Computed values

NbTa2LaN6 [Pnma, No. 62] by r2SCAN meta-GGA -> enthalpy of formation -1.3 eV/atom